gas-phase dissociation SiMe2(nBu)⁺ → SiMe2 + nBu⁺ (rearranged) by ωB97M-V//ωB97X-D3(BJ) (remark: not checked against measurements) -> dissociation energy (T = 0 K) 3.78 eV
Ti(NH3)F2* → TiF2* + NH3* on N/Ti-terminated TiN(100) by optB88-vdW//rev-vdW-DF2 (remark: the same calculation in rev-vdW-DF2 missed its lab check) -> activation energy from the adsorbed reactant 0.56 eV
amorphous oxide with a metal composition of In:Ga:Zn = 3:1:2, O vacancy (charge +1; the missing O was bonded to 3 In and 1 Ga; nearest metals In at 2.0 Å, In at 2.2 Å, In at 2.3 Å, Ga at 2.9 Å and Zn at 3.2 Å) by DFT-r2SCAN (remark: not checked against measurements; a learned potential made the glass; this form is never the stable one in HSE06) -> root-mean-square width of the entire electron spin resonance spectrum arising from indium, gallium and hydrogen hyperfine interactions 274.8 mT, standard deviation of the full EPR spectrum due to In, Ga and H hyperfine splittings excluding the largest-contributing nucleus 99.4 mT, spin participation ratio (as a fraction of a cell of about 170 atoms) 0.060
W–O bond cleavage in WO2(OH)-OWO2OH (a cluster model of WO3) by HF in aqueous solution, 1 M etchant, 3 more waters treated explicitly, bond from the metal to the incoming group forms first by LC-ωPBE-D3(BJ)/SMD//B3LYP-D4 (remark: this method missed its lab check; includes the metal's uptake of water; the metal may hold too few waters; forms with a further bridge, which can be much lower, were left out) -> G_rel of the reactant complex (RC) at 25 °C, with the infinitely separated reactants set to zero -15.5 kJ mol⁻¹, Gibbs free energy of the intermediate (bond intact, new non-water ligand on the metal) relative to the separated reactants at 25 °C -51.4 kJ mol⁻¹, ΔG‡(TS2) with respect to the separated reactants for W–O bond scission at 25 °C -5.5 kJ mol⁻¹, ΔG(separated reactants → product complex) at 25 °C -10.8 kJ mol⁻¹
β-Si3N4(0001) slab terminated by 6.0 NH2 and 6.0 NH per square nanometer of surface, surface N atom (bonded to 2 H and Si, and to Hf of the adsorbate; 0.2 Å above the adsorbate-free surface's top heavy atom) beside the adsorbed product of the step N-H* + HfCp(NMe2)3 → N-Hf(NMe2)3* + CpH, adsorption density 0.67 nm⁻² by HSE06 ΔSCF on r²SCAN+rVV10 geometries (remark: its lab check passed, but had no case like this; the product may have lower forms) -> N 1s XPS binding energy referred to the vacuum level of the surface before adsorption and calibrated to a single measured peak 402.65 eV, N 1s chemical shift referenced to the substrate's own N 1s line 2.21 eV
clean (110)-oriented NiAl surface, Si atom (bonded to 2 H and 2 N, and to 2 Ni of the surface) of intact adsorbed SiH2(NMe2)2, adsorption density 1.08 nm⁻² by RPBE ΔSCF on r²SCAN+rVV10 geometries (remark: its lab check passed, but had no case like this) -> BE(Si 2p3/2) relative to the Fermi edge with single-line experimental calibration 100.96 eV
amorphous silicon nitride with 20 at.% incorporated H (SiN:H, simulated as Si44N62H26), reaction Si-N + H2O → Si-OH + H-N of one molecule with one Si-N bond, at one 1.79 Å bond picked for a low transition state and for a low product, with the attacked Si bonded to 1 H and 3 N, and the leaving N to 1 H and 2 Si at angles of 109° and 136° to the bond by r²SCAN on r²SCAN+rVV10 geometries (remark: barely checked against measurements; the glass is a bond-switching model; probably about 0.2 eV too low, to judge by coupled cluster on molecules; includes a lasting rearrangement of the glass) -> transition-state energy relative to the gas-phase molecule and pristine glass 0.14 eV
(101) surface of α-cristobalite SiO2 with a single-silanol density of 4.9 nm⁻², N atom (in C12H34HfN4; bonded to H, 2 C and Hf; donating an H bond to O; N-C 1.48 to 1.49 Å, N-Hf 2.41 Å) of reacted Hf(NEtMe)4 (turned into C12H34HfN4 (with H2 from the slab, on O)), adsorption density 0.61 nm⁻² by PBEsol ΔSCF on r²SCAN+rVV10 geometries (remark: not checked against measurements; other products may be lower) -> XPS chemical shift of N 1s referenced to N bonded to 2 C and one Hf in TEMAHf vapor 2.77 eV